Simulation summary

According to DFT-r2SCAN, the orthorhombic CePtZn (001) surface (Pnma, #62) (top layer Ce, then Pt) has a displacement of surface cerium atoms away from the middle of the slab of -0.05 Å. At the r²SCAN with HSE06 band edges level, a zirconium-for-indium substitution in wurtzite InN (P6_3mc, #186) (atomic chemical potentials pinned by the products of host decomposition) (remark: further charges may be stable; Its formation energy is below zero at every Fermi level, so either the crystal takes up this defect in bulk, or a competing phase that would limit it isn't listed) shows a formation energy in the +1 charge state with the Fermi level at the valence band maximum of -1.26 eV and a formation energy in the 0 charge state with the Fermi level at the valence band maximum of -0.60 eV. According to DFT-HSE06, trigonal CuI (P3m1, #156) has a computed Eg (1L) of 3.39 eV. According to r²SCAN with HSE06 band edges, an aluminum self-interstitial in monoclinic AlTaO4 (C2/m, #12) (Δμ at the growth limit of lowest defect ΔHf) has a ΔHf (EF = E_VBM + Eg/2) of 1.16 eV. At the r²SCAN with HSE06 band edges level, a rhodium-on-tantalum antisite defect in orthorhombic Sr4RhTaO8 (Cmmm, #65) (remark: further charges may be stable) shows an unpaired-spin count for q = 0 of 2, an unpaired-spin count for q = -1 of 1, an unpaired-spin count for q = -2 of 0.00 and an unpaired-spin count for q = -3 of 1. According to DFT-r2SCAN, the monoclinic double perovskite Sr2InNbO6 (10-1) surface (top layer O, then O and O, from the bulk band edges) has a conduction band minimum below the vacuum level of 2.42 eV. At the DFT-HSE06 level, the monoclinic SmTiO3Cl (100) surface (C2/m, #12) (top layer O, then TiCl, from the bulk band edges) (remark: 4f levels left out) shows an ionization potential of 8.57 eV. At the r²SCAN+rVV10 level, the (100) surface of HgCdTe2 (P-4m2) (ending in CdTe over HgTe, from the bulk band edges) shows an ionization potential of 5.20 eV. According to DFT-r2SCAN, the (131) surface of Y3Ir2PdIn2Sn (Amm2) (ending in 2 Ir over 2 Y) has an E_vac − EF of 3.81 eV. According to r²SCAN with HSE06 band edges, a nickel-for-indium substitution in triclinic In(SeO3)(OH) (P-1, #2) (2i position, fractional coordinates 0.11, 0.02, 0.19) (remark: further charges may be stable) has an unpaired-spin count for q = +1 of 0.00, an unpaired-spin count for q = 0 of 1 and an unpaired-spin count for q = -1 of 2. According to r²SCAN with HSE06 band edges, a gallium-for-germanium substitution in monoclinic TlAlGeS3 (P2_1/m, #11) has an unpaired-spin count for q = 0 of 1 and an unpaired-spin count for q = -1 of 0.00. At the r²SCAN with HSE06 band edges level, a nitrogen-for-germanium substitution in monoclinic Ge5Si11 (Cm, #8) (crystallographic site 2a located at 0.53, 0, 0.61) shows an unpaired-spin count for q = +1 of 0.00, an unpaired-spin count for q = 0 of 1 and an unpaired-spin count for q = -1 of 0.00.